MACE-MPA-0 (machine-learned potential) predicts that RuCu8 (I4/mmm) (keeping the RuNi8 lattice) (remark: without LO-TO splitting) has a highest-frequency Γ mode without LO–TO splitting of 259 1/cm.
HISS predicts that RhNi2Zn3 (P4/mmm) (remark: without LO-TO splitting) has a highest-frequency Γ mode without LO–TO splitting of 241 1/cm.
PBEsol gives MoRhPt2Al4 (P4mm) (remark: without LO-TO splitting) a highest-frequency Γ mode without LO–TO splitting of 360 1/cm.
PET-OMAD-S (machine-learned potential) predicts that ordered Rb0.5K0.5CdAs (P4mm) (remark: without LO-TO splitting) has a highest-frequency Γ mode without LO–TO splitting of 166 1/cm.
PBEsol gives FeNiP (P-62m) (remark: without LO-TO splitting) a highest-frequency Γ mode without LO–TO splitting of 444 1/cm.
PBEsol gives V3B4 (Immm) (under uniaxial strain of -1% in the [100] direction) (remark: without LO-TO splitting) a highest-frequency Γ mode without LO–TO splitting of 923 1/cm.
MACE-MPA-0 (machine-learned potential) predicts that BaSrAsI (R3m) (+0.8% isotropic strain within the (11-20) plane) (remark: without LO-TO splitting) has a highest-frequency Γ mode without LO–TO splitting of 136 1/cm.
PBEsol predicts that LaScNi2Ga2 (P-3m1) (remark: without LO-TO splitting) has a highest-frequency Γ mode without LO–TO splitting of 254 1/cm.
MACE-MPA-0 (machine-learned potential) predicts that K2GaYO4 (P2/m) (remark: without LO-TO splitting) has a highest-frequency Γ mode without LO–TO splitting of 519 1/cm.
PBEsol gives Sr2GeSiN4 (I-4) (on the lattice of Ca2GeSiN4) (remark: without LO-TO splitting) a highest-frequency Γ mode without LO–TO splitting of 922 1/cm.
PBEsol gives PdZn (C2/m) (remark: without LO-TO splitting) a highest-frequency Γ mode without LO–TO splitting of 229 1/cm.
MACE-MPA-0 (machine-learned potential) gives ordered Hf0.5Ti1.5Si (P-3m1) (remark: without LO-TO splitting) a highest-frequency Γ mode without LO–TO splitting of 351 1/cm.
SevenNet-0 (machine-learned potential) gives Zr2Zn3In (Pmm2) (remark: without LO-TO splitting) a highest-frequency Γ mode without LO–TO splitting of 211 1/cm.
SevenNet-0 (machine-learned potential) predicts that BaMgIn3 (I-4m2) (+0.5% biaxial strain in the (001) plane) (remark: without LO-TO splitting) has a highest-frequency Γ mode without LO–TO splitting of 166 1/cm.
r²SCAN+D3(BJ) predicts that ordered PtSe1.2Te0.8 (P3m1) (under uniaxial strain of +1.5% in the [11-20] direction) (remark: without LO-TO splitting) has a highest-frequency Γ mode without LO–TO splitting of 208 1/cm.
r2SCAN predicts that Rb3TaSeTe3 (R3m) (keeping the K3TaSeTe3 lattice) (remark: without LO-TO splitting) has a highest-frequency Γ mode without LO–TO splitting of 284 1/cm.